{"formula": "W4Si3", "sg": "I4/mcm", "xc": "r2SCAN meta-GGA", "magnetic moment [μB per atom]": 0.00}
{"formula": "beryllium silicon nitride", "sg": "R-3m, No. 166", "xc": "r2SCAN meta-GGA", "magnetic moment [μB per atom]": 0.00}
{"formula": "CuZnGaS3", "sg": "P2_1, No. 4", "xc": "r2SCAN meta-GGA", "magnetic moment [μB per atom]": 0.00}
{"formula": "LiMg2AlTe4", "sg": "I-42m", "xc": "r2SCAN+rVV10", "magnetic moment [μB per atom]": 0.00}
{"formula": "LaAg5In2", "sg": "P2_1/m, No. 11", "xc": "r2SCAN meta-GGA", "magnetic moment [μB per atom]": 0.00}
{"formula": "Li3Ni2RuO6", "sg": "Fddd", "xc": "r2SCAN+U", "magnetic moment [μB per atom]": 0.00}
{"formula": "strontium peroxide", "sg": "Cmmm, No. 65", "xc": "r2SCAN meta-GGA", "magnetic moment [μB per atom]": 0.00}
{"formula": "Sc2NiCu", "sg": "P4/mmm, No. 123", "xc": "r2SCAN meta-GGA", "magnetic moment [μB per atom]": 0.00}
{"formula": "molybdenum disulphide", "sg": "P6_3/mmc, No. 194", "xc": "r2SCAN+D4", "magnetic moment [μB per atom]": 0.00}
{"formula": "Zr2S5", "sg": "Cmcm, No. 63", "xc": "r2SCAN+rVV10", "magnetic moment [μB per atom]": 0.00}
{"formula": "CsCr3Se4", "sg": "P6/mmm", "xc": "r2SCAN meta-GGA", "remark": "the magnetic order is undecided", "magnetic moment [μB per atom]": 0.00}
{"formula": "ordered Sr0.4Ca0.6O", "sg": "R-3m, No. 166", "xc": "r2SCAN meta-GGA", "magnetic moment [μB per atom]": 0.00}
{"formula": "CdTe", "sg": "Pbca", "xc": "HSE06+D3", "magnetic moment [μB per atom]": 0.00}
{"formula": "YHfRuO6", "sg": "P-31c", "xc": "GGA-PBEsol", "magnetic moment [μB per atom]": 0.00}
{"formula": "LaSc2Ge3", "sg": "Cm, No. 8", "xc": "r2SCAN meta-GGA", "magnetic moment [μB per atom]": 0.00}
{"formula": "RhSCl", "sg": "P6_3mc, No. 186", "xc": "r2SCAN meta-GGA", "magnetic moment [μB per atom]": 0.00}